First-principles data

Within RPBE, Nb₇Pt₆ (R-3m, rhombohedral) (at the lattice parameters of Nb₇Ni₆) is found to have a density of electronic states g(E) within roughly 0.4 eV on either side of the Fermi level of 0.701 states/eV per atom.